Computed values

FeReF7 (space group P1) was studied in r²SCAN+U, where its crystal density equals 4.73 g/cm^3.
La2PtSi2 (space group #63) was studied in r2SCAN, where its crystal density equals 7.37 g/cm^3, its energy above the convex hull of competing phases equals 46 meV/atom, its cohesive energy of the solid equals 5.61 eV atom⁻¹ and its Fermi-level density of states equals 0.63 per eV per atom.
LuMn6Ge4Si2 (space group P6/mmm) was studied in PBEsol, where its crystal density equals 8.16 g/cm^3 and its Fermi-level density of states equals 0.60 per eV per atom.
Within r2SCAN, Mn5O8 (space group #12) is found to have a crystal density of 5.00 g/cm^3, an energy above the convex hull of competing phases of -13 meV/atom and a cohesive energy of the solid of 5.06 eV atom⁻¹. Experiment gives Mn5O8 (C2/m) a density of 4.85 g/cm³ (monoclinic, 293 K).
AlGeSbO6 (space group #149) was studied in r2SCAN, where its crystal density equals 6.09 g/cm^3, its energy above the convex hull of competing phases equals 53 meV/atom and its cohesive energy of the solid equals 5.11 eV atom⁻¹.
Within r2SCAN, BaZrO3 (space group Pnma) is found to have a crystal density of 5.88 g/cm^3 and a cohesive energy of the solid of 6.68 eV atom⁻¹. Experimentally, BaZrO3 (perovskite type, Pm-3m) has a density of 6.232 g/cm³ (X-ray cell volume).
Within r²SCAN+rVV10, AgVF6 (space group #148) is found to have a crystal density of 4.79 g/cm^3, an energy above the convex hull of competing phases of 9 meV/atom and a cohesive energy of the solid of 4.24 eV atom⁻¹.
ScAgSn (space group #46) was studied in PBE, where its crystal density equals 6.96 g/cm^3, its energy above the convex hull of competing phases equals 5 meV/atom, its cohesive energy of the solid equals 3.74 eV atom⁻¹ and its Fermi-level density of states equals 0.23 per eV per atom.
Within r²SCAN+rVV10, Zn8(ClO4)(NO3)15 (space group #146) is found to have a crystal density of 2.99 g/cm^3.
La5In3Br (space group P63/mcm) was studied in r2SCAN, where its crystal density equals 6.37 g/cm^3, its cohesive energy of the solid equals 3.97 eV atom⁻¹ and its Fermi-level density of states equals 0.87 per eV per atom.
NaTlO2 (space group #166) was studied in PBE, where its crystal density equals 7.65 g/cm^3, its energy above the convex hull of competing phases equals -126 meV/atom and its cohesive energy of the solid equals 3.38 eV atom⁻¹.
vacancy-ordered double perovskite Rb2TiBr6 was studied in PBE, where its crystal density equals 3.69 g/cm^3 and its cohesive energy of the solid equals 3.18 eV atom⁻¹.
Within r2SCAN, Sr2Pt (space group #225) is found to have a crystal density of 6.19 g/cm^3, an energy above the convex hull of competing phases of -2 meV/atom, a cohesive energy of the solid of 3.80 eV atom⁻¹ and a Fermi-level density of states of 0.10 per eV per atom.
V3OS (space group #63) was studied in PBE, where its crystal density equals 5.98 g/cm^3, its energy above the convex hull of competing phases equals 223 meV/atom, its cohesive energy of the solid equals 5.47 eV atom⁻¹ and its Fermi-level density of states equals 0.86 per eV per atom.
LiCuMn3S4 (space group #50) was studied in PBE, where its crystal density equals 3.37 g/cm^3, its energy above the convex hull of competing phases equals 12 meV/atom and its cohesive energy of the solid equals 3.90 eV atom⁻¹.
Within r2SCAN, Sr4Ca5Al8 (space group #187) is found to have a crystal density of 2.59 g/cm^3, a cohesive energy of the solid of 2.95 eV atom⁻¹ and a Fermi-level density of states of 0.72 per eV per atom.